Simulation summary

r2SCAN run on NaNd2IrO6 (space group P21/c, no. 14), (11-3)-oriented surface, terminated by O over 2 O, from the bulk band edges (remark: 4f levels left out) finished: ionisation energy = 4.53 eV
r2SCAN run on UReC2 (space group Pnma, no. 62), (111)-oriented surface, terminated by C (out of UC) over U, Re, C, Re, U (out of UC) and 4 C finished: atom-projected moment m of the U atoms closest to the surface = 1.25 μ_B
HSE06 run on OsSbSe (space group P21/c), Se vacancy (remark: further charges may be stable) finished: trap level Et − Ev (1+/0) = 0.61 eV, trap depth Ec − Et (1+/0) = 1.18 eV, trap level Et − Ev (0/1-) = 0.69 eV, trap depth Ec − Et (0/1-) = 1.10 eV, trap level Et − Ev (1-/2-) = 0.89 eV, trap depth Ec − Et (1-/2-) = 0.90 eV
HSE06 run on ternary skutterudite Rh2Ge3Se3 (space group R-3, no. 148), (01-12)-oriented surface, terminated by Ge over Ge2Se2, from the bulk band edges finished: ionisation energy = 4.66 eV
r2SCAN+rVV10 with HSE06 band edges run on InSiTe (space group R-3m), N on Te's site, in the growth that favours it most finished: defect formation energy at the valence band maximum (q = 0) = 3.45 eV, defect formation energy at the valence band maximum (q = -1) = 3.48 eV
HSE06 run on Y3NbO7 (space group P-1, no. 2), (-112)-oriented surface, terminated by O over O and O, from the bulk band edges finished: ionisation energy = 7.40 eV
r2SCAN with HSE06 band edges run on Ba3Sc(CO3)F7 (space group Cmcm, no. 63), V_F, site 16h at 0.12 0.24 0.5 finished: free-to-bound emission linewidth at 300 K (hole capture in charge state 0) = 0.74 eV
DD-RSH-CAM run on Ba2Ge (space group Pnma, no. 62), N_Ge (remark: further charges may be stable) finished: trap level Et − Ev (1+/0) = 0.19 eV, trap depth Ec − Et (1+/0) = 0.00 eV